Relaxed structures from a DFT study of Al substituting for Si at the coincidence interface of Si-terminated CoSi2(111) with N-terminated wurtzite AlN(000-1)

They can include metastable forms and reference structures, such as a clean host or a free molecule. Learned potentials proposed many of the starting structures, and made any amorphous part.

A periodic cell (Al53Co36N52Si71), relaxed in r2SCAN with the first 53 atoms held:
212
Lattice="11.2757 0 0 -5.6379 9.765 0 -1.1469 0.1713 22.6088" pbc="T T T"
Co 1.336 0.037 0.411
Co 5.09 0.062 0.425
Co 3.143 3.246 0.444
Co -0.554 3.274 0.433
Co -2.417 6.636 0.377
Co 5.113 6.554 0.401
Co 3.284 9.759 0.373
Co 6.971 3.286 0.582
Si -0.534 5.492 1.172
Si 3.195 5.456 1.185
Si 1.358 8.713 1.197
Si 5.07 2.213 1.343
Si 8.859 2.172 1.307
Si 6.989 5.485 1.274
Si 5.119 8.709 1.316
Si -2.42 8.757 1.317
Si 1.305 2.182 1.351
N 0.176 6.709 19.482
N 4.488 2.232 19.63
N 7.559 2.936 19.614
N -0.649 3.712 19.625
N 2.351 4.533 19.625
N 5.415 5.24 19.62
N -2.798 5.924 19.609
N 3.19 7.514 19.621
N -2.012 8.928 19.637
N 0.988 9.7 19.614
N 9.715 0.719 19.677
N 1.488 1.466 19.693
N -5.023 8.213 19.681
Al 6.229 1.706 20.177
Al 4.09 4 20.186
Al 7.144 4.7 20.184
Al -1.04 5.482 20.207
Al 1.856 6.281 20.202
Al -0.272 8.388 20.196
Al 3.259 0.918 20.273
Al -1.973 2.517 20.271
Al 1.117 3.248 20.291
Al 4.889 6.96 20.266
Al -3.301 7.631 20.295
Al 2.716 9.279 20.291
Al 0.179 0.21 20.4
Si 0.177 4.501 22.486
Si -5.459 7.832 22.547
Si 2.111 7.807 22.468
Si -1.71 7.852 22.473
Si -1.66 1.294 22.553
Si 2.057 1.276 22.568
Si 5.848 1.311 22.583
Si 3.943 4.515 22.59
Si -3.594 4.557 22.588
Co 0.189 6.721 22.59
Si -2.411 6.572 2.747
Si 1.353 6.566 2.732
Si 1.354 0.025 2.796
Si 5.101 0.045 2.78
Si 8.868 0.023 2.755
Si -0.535 3.262 2.784
Si 3.221 3.265 2.804
Si 5.109 6.562 2.756
Si 6.979 3.272 2.85
Co -0.508 5.479 3.434
Co 3.215 5.479 3.448
Co 6.98 5.482 3.518
Co 1.344 8.718 3.494
Co 1.347 2.169 3.605
Co 5.098 2.178 3.637
Co 8.866 2.158 3.592
Co -2.395 8.719 3.593
Co 5.094 8.727 3.584
Si -2.395 4.385 4.207
Si 1.354 4.371 4.267
Si 5.093 4.386 4.302
Si -4.29 7.65 4.325
Si 3.207 7.638 4.345
Si -0.528 1.11 4.412
Si 6.985 1.084 4.422
Si -0.513 7.636 4.357
Si 3.225 1.093 4.46
Si -0.479 5.478 5.735
Si 3.218 5.478 5.742
Si 6.975 5.52 5.769
Si 1.335 8.721 5.847
Si 1.371 2.133 5.885
Si 5.115 2.125 5.916
Si 8.869 2.134 5.868
Si -2.338 8.722 5.905
Si 5.078 8.767 5.879
Co -2.411 4.415 6.458
Co 1.4 4.372 6.546
Co 5.104 4.428 6.622
Co -4.296 7.707 6.633
Co -0.45 7.569 6.705
Co 3.171 7.616 6.656
Co -0.525 1.137 6.826
Co 3.232 1.06 6.835
Co 7.014 1.057 6.906
Si 7.02 3.321 7.102
Si -0.526 3.382 7.101
Si 3.242 3.25 7.221
Si -2.408 6.55 7.181
Si 5.085 6.597 7.151
Si 1.381 6.421 7.516
Si 3.297 9.661 7.565
Si -4.269 9.764 7.647
Si -0.592 9.674 7.652
Si 5.203 3.709 8.796
Si -2.392 4.116 8.754
Si 1.513 4.111 8.796
Si 3.236 7.28 8.941
Si -4.425 7.394 8.883
Si -0.48 7.293 9.008
Si 7.091 0.508 9.146
Si -0.542 0.898 9.061
Co 7.148 2.746 9.233
Co 5.126 5.88 9.245
Co -0.481 3.111 9.285
Co 3.372 2.549 9.377
Co -2.516 6.249 9.378
Co 1.607 5.983 10.014
Co -0.622 9.328 9.99
Co 3.47 9.406 9.98
Si 7.016 4.892 10.18
Si 9.007 2.078 10.292
Si 3.553 4.57 10.34
Si -0.674 5.199 10.27
Co -4.815 9.483 10.295
Si 5.496 1.772 10.367
Si 1.25 2.323 10.392
Si 5.031 7.686 10.494
Si -2.832 8.133 10.481
Si 3.06 0.722 10.569
Al 1.396 8.236 10.72
N 7.067 4.792 12.045
N 9.168 2.368 12.098
N 1.08 3.042 12.126
N 3.952 4.149 12.132
N -1.041 5.364 12.092
N 2.652 9.182 12.096
N 6.031 1.819 12.159
N 1.856 6.304 12.155
N 4.95 7.128 12.217
N -3.131 7.761 12.247
N -0.152 8.516 12.166
N 0.213 0.175 12.308
N 3.191 0.944 12.373
Al 7.447 3.004 12.632
Al -0.697 3.569 12.637
Al -2.802 5.946 12.633
Al 9.704 0.604 12.664
Al 2.208 4.521 12.708
Al 5.334 5.323 12.674
Al 0.151 6.722 12.741
Al 4.356 2.356 12.803
Al 3.177 7.491 12.787
Al -4.926 8.266 12.821
Al 0.994 9.857 12.787
Al 1.452 1.375 12.918
Al -1.852 9 12.862
N 9.7 0.688 14.605
N 7.517 2.982 14.564
N -0.701 3.668 14.561
N 2.286 4.476 14.619
N 5.361 5.247 14.595
N -2.854 5.95 14.564
N 0.145 6.727 14.636
N 4.462 2.276 14.685
N 3.198 7.488 14.665
N -4.991 8.207 14.705
N -1.968 8.986 14.724
N 1.03 9.782 14.663
N 1.464 1.456 14.768
Al 6.214 1.767 15.24
Al -2.018 2.443 15.185
Al 4.039 4.024 15.241
Al 7.103 4.729 15.19
Al -1.139 5.426 15.177
Al 1.89 6.229 15.215
Al 4.949 6.988 15.248
Al 2.766 9.249 15.246
Al 0.152 0.194 15.273
Al 3.204 0.974 15.3
Al 1.018 3.213 15.26
Al -3.265 7.697 15.255
Al -0.245 8.487 15.253
N 6.229 1.73 17.137
N -1.995 2.457 17.105
N 4.067 3.999 17.141
N 7.114 4.716 17.103
N -1.128 5.437 17.07
N 1.915 6.234 17.098
N 4.941 6.985 17.145
N -3.291 7.699 17.15
N -0.261 8.479 17.125
N 2.767 9.246 17.139
N 0.163 0.205 17.176
N 3.205 0.959 17.186
N 1.045 3.222 17.153
Al 0.168 6.71 17.631
Al 4.491 2.233 17.733
Al 7.555 2.961 17.711
Al -0.69 3.706 17.722
Al 2.329 4.498 17.729
Al 5.388 5.239 17.721
Al -2.839 5.95 17.712
Al 3.2 7.494 17.721
Al -2 8.957 17.738
Al 1.026 9.726 17.721
Al 9.713 0.714 17.768
Al 1.464 1.461 17.776
Al -5.025 8.223 17.77

A periodic cell (Al53Co36N52Si71), relaxed in r2SCAN with the first 53 atoms held:
212
Lattice="11.2757 0 0 -5.6379 9.765 0 -1.1469 0.1713 22.6088" pbc="T T T"
Co 1.336 0.037 0.411
Co 5.09 0.062 0.425
Co 3.143 3.246 0.444
Co -0.554 3.274 0.433
Co -2.417 6.636 0.377
Co 5.113 6.554 0.401
Co 3.284 9.759 0.373
Co 6.971 3.286 0.582
Si -0.534 5.492 1.172
Si 3.195 5.456 1.185
Si 1.358 8.713 1.197
Si 5.07 2.213 1.343
Si 8.859 2.172 1.307
Si 6.989 5.485 1.274
Si 5.119 8.709 1.316
Si -2.42 8.757 1.317
Si 1.305 2.182 1.351
N 0.176 6.709 19.482
N 4.488 2.232 19.63
N 7.559 2.936 19.614
N -0.649 3.712 19.625
N 2.351 4.533 19.625
N 5.415 5.24 19.62
N -2.798 5.924 19.609
N 3.19 7.514 19.621
N -2.012 8.928 19.637
N 0.988 9.7 19.614
N 9.715 0.719 19.677
N 1.488 1.466 19.693
N -5.023 8.213 19.681
Al 6.229 1.706 20.177
Al 4.09 4 20.186
Al 7.144 4.7 20.184
Al -1.04 5.482 20.207
Al 1.856 6.281 20.202
Al -0.272 8.388 20.196
Al 3.259 0.918 20.273
Al -1.973 2.517 20.271
Al 1.117 3.248 20.291
Al 4.889 6.96 20.266
Al -3.301 7.631 20.295
Al 2.716 9.279 20.291
Al 0.179 0.21 20.4
Si 0.177 4.501 22.486
Si -5.459 7.832 22.547
Si 2.111 7.807 22.468
Si -1.71 7.852 22.473
Si -1.66 1.294 22.553
Si 2.057 1.276 22.568
Si 5.848 1.311 22.583
Si 3.943 4.515 22.59
Si -3.594 4.557 22.588
Co 0.189 6.721 22.59
Si 8.861 0.034 2.749
Si -2.426 6.582 2.746
Si 1.342 6.566 2.721
Si 1.333 0.042 2.789
Si 5.085 0.056 2.775
Si -0.541 3.276 2.775
Si 3.196 3.265 2.803
Si 6.967 3.282 2.847
Si 5.092 6.568 2.755
Co -0.52 5.486 3.436
Co 3.195 5.476 3.442
Co 6.965 5.493 3.515
Co 1.333 8.725 3.477
Co 1.315 2.177 3.633
Co 5.077 2.189 3.631
Co 8.868 2.175 3.573
Co -2.423 8.743 3.576
Co 5.081 8.742 3.59
Si -2.41 4.392 4.198
Si 1.334 4.381 4.289
Si 5.073 4.402 4.289
Si 3.195 7.636 4.316
Si -4.312 7.666 4.317
Si -0.538 7.651 4.296
Si -0.557 1.119 4.441
Si 6.985 1.107 4.381
Si 3.192 1.121 4.457
Si -0.511 5.504 5.732
Si 3.18 5.473 5.734
Si 8.863 2.197 5.831
Si 6.943 5.544 5.758
Si 1.342 8.732 5.805
Si 1.313 2.142 5.927
Si 5.085 2.188 5.89
Si -2.418 8.756 5.854
Si 5.035 8.803 5.893
Co -2.441 4.453 6.449
Co 1.347 4.402 6.591
Co 5.08 4.45 6.613
Co -0.512 7.641 6.614
Co 3.141 7.602 6.615
Co -4.326 7.752 6.636
Co 7.059 1.121 6.806
Co 3.178 1.083 6.872
Co -0.621 1.132 6.955
Si -0.569 3.399 7.134
Si 6.989 3.357 7.108
Si -2.439 6.584 7.121
Si 5.056 6.626 7.105
Si 3.197 3.301 7.256
Si -0.51 9.798 7.279
Si 1.291 6.505 7.46
Si 3.178 9.594 7.608
Si -4.339 9.822 7.707
Si -2.436 4.116 8.731
Si 5.166 3.763 8.807
Si 1.403 4.239 8.875
Si 3.229 7.181 8.886
Si -0.715 7.311 8.883
Si -4.502 7.597 8.902
Si 6.917 0.54 9.035
Si -0.778 0.737 9.219
Co 7.12 2.746 9.245
Co 5.219 5.959 9.186
Co -0.554 3.046 9.298
Co -2.677 6.248 9.323
Co 3.362 2.53 9.369
Co -1.002 9.571 9.444
Co 1.307 6.36 9.911
Co 2.916 9.099 10.126
Si 6.983 4.84 10.236
Si 5.421 1.815 10.345
Si 8.926 2.113 10.339
Si -0.786 5.219 10.254
Co -4.778 9.532 10.273
Si 1.226 2.38 10.418
Al 3.509 4.731 10.403
Si 4.938 7.768 10.491
Si -2.855 8.138 10.473
Si 0.588 8.451 10.506
Si 2.965 0.751 10.608
N 6.042 1.747 12.128
N 9.171 2.361 12.121
N 7.073 4.764 12.078
N -1.041 5.35 12.081
N 1.946 6.149 12.143
N 1.087 3.037 12.157
N 3.994 4.1 12.209
N 4.972 7.118 12.196
N -3.097 7.751 12.243
N -0.074 8.456 12.215
N 2.773 9.23 12.228
N 0.241 0.174 12.289
N 3.214 0.925 12.388
Al -0.688 3.568 12.647
Al -2.789 5.934 12.643
Al 9.759 0.615 12.735
Al 7.439 2.967 12.654
Al 5.339 5.308 12.71
Al 0.261 6.646 12.706
Al 3.161 7.482 12.73
Al 4.397 2.329 12.822
Al 2.268 4.441 12.807
Al -4.912 8.257 12.808
Al 1.103 9.807 12.796
Al 1.472 1.362 12.931
Al -1.817 8.981 12.864
N 7.526 2.962 14.579
N -0.686 3.659 14.57
N 5.385 5.241 14.623
N -2.835 5.937 14.57
N 0.179 6.696 14.62
N 9.743 0.694 14.655
N 4.492 2.251 14.703
N 2.308 4.441 14.686
N 3.215 7.464 14.651
N -4.972 8.201 14.697
N -1.936 8.964 14.72
N 1.052 9.762 14.676
N 1.488 1.44 14.779
Al -2.002 2.439 15.205
Al 7.121 4.718 15.2
Al -1.114 5.419 15.177
Al 1.919 6.214 15.222
Al 4.959 6.984 15.245
Al -0.212 8.458 15.248
Al 2.795 9.227 15.236
Al 0.182 0.181 15.296
Al 3.231 0.954 15.305
Al 6.235 1.738 15.255
Al 1.027 3.19 15.286
Al 4.071 4.003 15.257
Al -3.248 7.685 15.252
N 6.243 1.719 17.15
N -1.986 2.455 17.118
N 7.127 4.709 17.111
N -1.116 5.432 17.072
N 1.928 6.227 17.106
N 4.952 6.981 17.147
N -3.28 7.692 17.148
N -0.248 8.465 17.122
N 2.781 9.236 17.138
N 0.179 0.196 17.19
N 3.218 0.947 17.19
N 1.051 3.208 17.172
N 4.083 3.987 17.154
Al 0.181 6.701 17.632
Al 4.503 2.223 17.735
Al 7.563 2.954 17.716
Al -0.682 3.702 17.727
Al 2.341 4.489 17.728
Al 5.399 5.235 17.721
Al -2.827 5.944 17.711
Al 3.211 7.488 17.72
Al -1.987 8.947 17.736
Al 1.04 9.714 17.718
Al 9.723 0.706 17.766
Al 1.477 1.451 17.782
Al -5.014 8.213 17.772

A periodic cell (Al53Co36N52Si71), relaxed in r2SCAN with the first 53 atoms held:
212
Lattice="11.2757 0 0 -5.6379 9.765 0 -1.1469 0.1713 22.6088" pbc="T T T"
Co 1.336 0.037 0.411
Co 5.09 0.062 0.425
Co 3.143 3.246 0.444
Co -0.554 3.274 0.433
Co -2.417 6.636 0.377
Co 5.113 6.554 0.401
Co 3.284 9.759 0.373
Co 6.971 3.286 0.582
Si -0.534 5.492 1.172
Si 3.195 5.456 1.185
Si 1.358 8.713 1.197
Si 5.07 2.213 1.343
Si 8.859 2.172 1.307
Si 6.989 5.485 1.274
Si 5.119 8.709 1.316
Si -2.42 8.757 1.317
Si 1.305 2.182 1.351
N 0.176 6.709 19.482
N 4.488 2.232 19.63
N 7.559 2.936 19.614
N -0.649 3.712 19.625
N 2.351 4.533 19.625
N 5.415 5.24 19.62
N -2.798 5.924 19.609
N 3.19 7.514 19.621
N -2.012 8.928 19.637
N 0.988 9.7 19.614
N 9.715 0.719 19.677
N 1.488 1.466 19.693
N -5.023 8.213 19.681
Al 6.229 1.706 20.177
Al 4.09 4 20.186
Al 7.144 4.7 20.184
Al -1.04 5.482 20.207
Al 1.856 6.281 20.202
Al -0.272 8.388 20.196
Al 3.259 0.918 20.273
Al -1.973 2.517 20.271
Al 1.117 3.248 20.291
Al 4.889 6.96 20.266
Al -3.301 7.631 20.295
Al 2.716 9.279 20.291
Al 0.179 0.21 20.4
Si 0.177 4.501 22.486
Si -5.459 7.832 22.547
Si 2.111 7.807 22.468
Si -1.71 7.852 22.473
Si -1.66 1.294 22.553
Si 2.057 1.276 22.568
Si 5.848 1.311 22.583
Si 3.943 4.515 22.59
Si -3.594 4.557 22.588
Co 0.189 6.721 22.59
Si 8.866 0.027 2.747
Si -2.426 6.574 2.745
Si 1.344 6.56 2.717
Si 1.338 0.035 2.789
Si 5.086 0.05 2.773
Si -0.538 3.263 2.775
Si 3.197 3.258 2.803
Si 6.965 3.273 2.847
Si 5.091 6.562 2.753
Co -0.516 5.473 3.426
Co 3.193 5.466 3.446
Co 6.961 5.486 3.514
Co 1.335 8.72 3.467
Co 1.32 2.169 3.637
Co 5.076 2.18 3.635
Co 8.867 2.164 3.572
Co -2.419 8.732 3.58
Co 5.089 8.734 3.586
Si -2.408 4.386 4.182
Si 1.336 4.369 4.296
Si 5.072 4.392 4.291
Si -0.53 7.636 4.289
Si 3.199 7.629 4.305
Si -4.31 7.656 4.325
Si -0.552 1.108 4.442
Si 6.981 1.096 4.378
Si 3.195 1.108 4.462
Si -0.504 5.479 5.715
Si 3.179 5.463 5.74
Si 8.859 2.167 5.829
Si 6.934 5.521 5.756
Si 1.347 8.723 5.787
Si 1.327 2.126 5.934
Si 5.085 2.165 5.899
Si -2.405 8.735 5.858
Si 5.054 8.784 5.886
Co -2.444 4.432 6.424
Co 1.349 4.387 6.615
Co 5.071 4.43 6.621
Co -0.477 7.601 6.599
Co 3.157 7.604 6.593
Co -4.319 7.72 6.653
Co 7.048 1.099 6.811
Co -0.606 1.114 6.944
Co 3.185 1.058 6.881
Si 7 3.339 7.101
Si -0.583 3.38 7.094
Si -2.425 6.559 7.083
Si 5.06 6.601 7.122
Si 3.195 3.273 7.269
Si -0.516 9.751 7.302
Si 1.321 6.483 7.467
Si 3.178 9.604 7.57
Si -4.34 9.793 7.716
Si -2.395 4.123 8.72
Si 5.201 3.745 8.794
Si 3.24 7.245 8.824
Si -0.803 7.39 8.834
Si 1.443 4.25 8.915
Si -4.537 7.562 8.926
Si 6.929 0.526 9.055
Si -0.807 0.696 9.208
Co 7.145 2.752 9.243
Co -0.516 2.97 9.229
Co 5.145 5.931 9.234
Co -2.695 6.272 9.276
Co 3.375 2.599 9.423
Co -0.966 9.572 9.48
Co 1.682 6.258 10.119
Co 2.929 9.07 10.134
Si 7.014 4.858 10.221
Si 5.45 1.812 10.347
Si 8.97 2.169 10.337
Al -0.703 5.247 10.281
Co -4.782 9.531 10.271
Si 1.216 2.367 10.427
Si 3.585 4.626 10.367
Si 4.918 7.78 10.511
Si -2.857 8.146 10.459
Si 0.631 8.357 10.499
Si 2.972 0.761 10.598
N 6.045 1.769 12.128
N 9.186 2.388 12.122
N 3.984 4.14 12.14
N 7.075 4.783 12.069
N 1.083 3.053 12.158
N -1.035 5.376 12.164
N 1.91 6.206 12.226
N 4.967 7.141 12.209
N -3.101 7.761 12.234
N -0.076 8.454 12.206
N 2.774 9.258 12.232
N 0.241 0.188 12.291
N 3.212 0.94 12.384
Al 9.761 0.638 12.738
Al 7.446 2.986 12.65
Al -0.689 3.6 12.686
Al 5.345 5.34 12.69
Al -2.778 5.946 12.657
Al 4.394 2.338 12.806
Al 2.252 4.478 12.776
Al 0.226 6.668 12.779
Al 3.157 7.512 12.752
Al -4.908 8.273 12.811
Al 1.095 9.815 12.783
Al 1.472 1.378 12.933
Al -1.818 8.99 12.851
N 7.529 2.975 14.576
N -0.684 3.665 14.599
N 5.376 5.248 14.605
N -2.845 5.952 14.584
N 9.742 0.708 14.658
N 4.489 2.27 14.686
N 2.315 4.45 14.667
N 0.173 6.715 14.673
N 3.217 7.482 14.666
N -4.972 8.213 14.699
N -1.937 8.976 14.713
N 1.047 9.775 14.67
N 1.487 1.45 14.78
Al 6.234 1.752 15.247
Al -2.002 2.448 15.215
Al 7.115 4.729 15.198
Al -1.123 5.429 15.189
Al 1.923 6.224 15.225
Al 4.959 6.994 15.244
Al 2.791 9.243 15.239
Al 0.18 0.192 15.297
Al 3.231 0.965 15.298
Al 1.034 3.202 15.288
Al 4.067 4.014 15.258
Al -3.249 7.698 15.256
Al -0.217 8.479 15.261
N 6.24 1.726 17.144
N -1.989 2.46 17.125
N 7.122 4.715 17.11
N -1.12 5.436 17.082
N 1.931 6.23 17.11
N 4.954 6.986 17.146
N -0.251 8.478 17.132
N 2.779 9.245 17.141
N 0.179 0.203 17.191
N 3.219 0.955 17.186
N 1.054 3.215 17.173
N 4.083 3.993 17.153
N -3.28 7.701 17.151
Al 0.18 6.707 17.629
Al 4.503 2.229 17.735
Al 7.56 2.961 17.716
Al -0.682 3.707 17.728
Al 2.341 4.495 17.731
Al 5.398 5.241 17.723
Al -2.83 5.95 17.712
Al 3.211 7.494 17.719
Al -1.988 8.955 17.739
Al 1.039 9.723 17.72
Al 9.722 0.712 17.768
Al 1.478 1.457 17.782
Al -5.015 8.22 17.772

A periodic cell (Al53Co36N52Si71), relaxed in r2SCAN with the first 53 atoms held:
212
Lattice="11.2757 0 0 -5.6379 9.765 0 -1.1469 0.1713 22.6088" pbc="T T T"
Co 1.336 0.037 0.411
Co 5.09 0.062 0.425
Co 3.143 3.246 0.444
Co -0.554 3.274 0.433
Co -2.417 6.636 0.377
Co 5.113 6.554 0.401
Co 3.284 9.759 0.373
Co 6.971 3.286 0.582
Si -0.534 5.492 1.172
Si 3.195 5.456 1.185
Si 1.358 8.713 1.197
Si 5.07 2.213 1.343
Si 8.859 2.172 1.307
Si 6.989 5.485 1.274
Si 5.119 8.709 1.316
Si -2.42 8.757 1.317
Si 1.305 2.182 1.351
N 0.176 6.709 19.482
N 4.488 2.232 19.63
N 7.559 2.936 19.614
N -0.649 3.712 19.625
N 2.351 4.533 19.625
N 5.415 5.24 19.62
N -2.798 5.924 19.609
N 3.19 7.514 19.621
N -2.012 8.928 19.637
N 0.988 9.7 19.614
N 9.715 0.719 19.677
N 1.488 1.466 19.693
N -5.023 8.213 19.681
Al 6.229 1.706 20.177
Al 4.09 4 20.186
Al 7.144 4.7 20.184
Al -1.04 5.482 20.207
Al 1.856 6.281 20.202
Al -0.272 8.388 20.196
Al 3.259 0.918 20.273
Al -1.973 2.517 20.271
Al 1.117 3.248 20.291
Al 4.889 6.96 20.266
Al -3.301 7.631 20.295
Al 2.716 9.279 20.291
Al 0.179 0.21 20.4
Si 0.177 4.501 22.486
Si -5.459 7.832 22.547
Si 2.111 7.807 22.468
Si -1.71 7.852 22.473
Si -1.66 1.294 22.553
Si 2.057 1.276 22.568
Si 5.848 1.311 22.583
Si 3.943 4.515 22.59
Si -3.594 4.557 22.588
Co 0.189 6.721 22.59
Si -2.423 6.58 2.744
Si 1.347 6.565 2.717
Si 1.34 0.035 2.788
Si 8.867 0.03 2.751
Si 5.089 0.051 2.776
Si -0.535 3.27 2.775
Si 3.201 3.26 2.803
Si 6.972 3.276 2.85
Si 5.1 6.568 2.754
Co -0.515 5.485 3.425
Co 3.203 5.475 3.436
Co 6.971 5.49 3.518
Co 1.337 8.72 3.477
Co 1.323 2.168 3.632
Co 5.08 2.182 3.635
Co 8.876 2.169 3.574
Co -2.416 8.735 3.582
Co 5.091 8.739 3.591
Si -2.401 4.389 4.192
Si 1.341 4.378 4.268
Si 5.081 4.398 4.283
Si -0.532 7.642 4.302
Si 3.207 7.632 4.313
Si -4.306 7.66 4.332
Si -0.545 1.111 4.449
Si 6.993 1.102 4.379
Si 3.196 1.107 4.467
Si -0.502 5.492 5.718
Si 3.2 5.472 5.727
Si 8.884 2.182 5.836
Si 6.957 5.533 5.767
Si 1.354 8.722 5.798
Si 1.325 2.128 5.932
Si 5.087 2.172 5.893
Si -2.407 8.73 5.864
Si 5.063 8.79 5.901
Co -2.416 4.436 6.439
Co 1.365 4.394 6.541
Co 5.085 4.431 6.605
Co -0.491 7.622 6.63
Co 3.166 7.607 6.608
Co -4.314 7.727 6.659
Co 7.066 1.111 6.803
Co 3.177 1.05 6.899
Co -0.598 1.124 6.968
Si 7.015 3.349 7.088
Si -0.54 3.399 7.143
Si 5.069 6.599 7.141
Si 3.201 3.279 7.248
Si -2.429 6.559 7.153
Si -0.498 9.784 7.279
Si 1.325 6.481 7.439
Si 3.196 9.604 7.582
Si -4.34 9.768 7.763
Si -2.424 4.139 8.733
Si 5.204 3.739 8.768
Al 1.435 4.268 8.911
Si 3.206 7.223 8.862
Si -0.638 7.303 8.9
Si -4.495 7.436 8.924
Si 6.938 0.535 9.028
Si -0.786 0.713 9.231
Co 7.134 2.746 9.231
Co 5.097 5.906 9.246
Co -0.584 3.008 9.299
Co 3.415 2.513 9.392
Co -2.567 6.259 9.361
Co -0.988 9.572 9.443
Co 1.443 6.4 10.1
Co 2.905 9.087 10.15
Si 6.997 4.889 10.191
Si 5.449 1.801 10.343
Si -0.714 5.205 10.274
Co -4.779 9.493 10.27
Si 8.925 2.112 10.35
Si 1.192 2.309 10.408
Si 3.594 4.548 10.358
Si 4.928 7.762 10.5
Si -2.871 8.13 10.486
Si 0.599 8.464 10.539
Si 2.959 0.728 10.605
N 6.035 1.762 12.125
N 9.162 2.369 12.129
N 1.076 3.026 12.148
N 3.971 4.123 12.134
N 7.062 4.782 12.05
N -1.037 5.354 12.096
N 1.897 6.21 12.207
N 4.955 7.133 12.205
N -0.094 8.481 12.237
N 2.761 9.251 12.245
N 0.231 0.175 12.301
N -3.107 7.753 12.259
N 3.203 0.927 12.386
Al 7.431 2.987 12.645
Al -2.793 5.935 12.639
Al 9.752 0.625 12.746
Al -0.693 3.57 12.655
Al 5.331 5.333 12.677
Al 0.221 6.677 12.75
Al 3.146 7.503 12.747
Al 4.381 2.326 12.806
Al 2.231 4.473 12.752
Al -4.922 8.261 12.816
Al 1.092 9.824 12.813
Al 1.463 1.365 12.935
Al -1.833 8.989 12.874
N 7.517 2.972 14.572
N -0.692 3.664 14.576
N 5.367 5.242 14.596
N -2.846 5.939 14.569
N 9.736 0.702 14.664
N 4.481 2.264 14.686
N 2.305 4.447 14.65
N 0.157 6.708 14.651
N 3.208 7.477 14.663
N -4.98 8.203 14.704
N -1.947 8.973 14.729
N 1.043 9.774 14.689
N 1.481 1.444 14.782
Al -2.01 2.447 15.207
Al 7.107 4.724 15.192
Al -1.129 5.422 15.186
Al 1.91 6.218 15.213
Al 4.949 6.986 15.242
Al 2.788 9.237 15.245
Al 0.175 0.185 15.299
Al 3.223 0.963 15.305
Al 6.226 1.752 15.254
Al 1.026 3.2 15.277
Al 4.056 4.011 15.251
Al -3.256 7.689 15.254
Al -0.224 8.471 15.262
N 6.236 1.726 17.148
N -1.992 2.459 17.12
N 4.077 3.991 17.148
N 7.118 4.713 17.106
N -1.124 5.433 17.078
N 1.923 6.227 17.101
N 4.948 6.981 17.146
N -0.254 8.472 17.132
N 2.776 9.241 17.144
N 0.176 0.199 17.193
N 3.215 0.954 17.19
N 1.048 3.214 17.166
N -3.284 7.694 17.15
Al 0.176 6.704 17.63
Al 4.498 2.228 17.737
Al 7.557 2.96 17.715
Al -0.685 3.704 17.727
Al 2.336 4.493 17.728
Al 5.393 5.238 17.721
Al -2.834 5.946 17.712
Al 3.206 7.489 17.718
Al -1.992 8.951 17.738
Al 1.035 9.72 17.72
Al 9.719 0.71 17.767
Al 1.473 1.456 17.781
Al -5.019 8.216 17.771
